With PBEsol ΔSCF on r²SCAN+rVV10 geometries, we obtain for an S atom (in SH; bonded to H, and to Zr of the surface) of reacted H2S (split into SH (on Zr) and H (on O)) on bare monoclinic ZrO2(-111) (coverage 0.75 per nm²) (remark: its lab check passed, but had no case like this; other products may be lower) a S 2p3/2 core-level binding energy (CLBE, from the surface's pre-adsorption vacuum level, aligned to one measured peak) of 166.71 eV.

With PBEsol ΔSCF on r²SCAN+rVV10 geometries, we obtain for an S atom (bonded to H and C, and to Hf of the surface) of intact adsorbed EtSH on fluorinated m-HfO2(-111) at a coverage of 18.3 F atoms nm⁻² (at a coverage of 0.76/nm²) (remark: its lab check passed, but had no case like this; the surface is metastable, as it has a lower form; a bond of the surface opens) a S 2p3/2 core-level binding energy (CLBE, from the surface's pre-adsorption vacuum level, aligned to one measured peak) of 169.78 eV.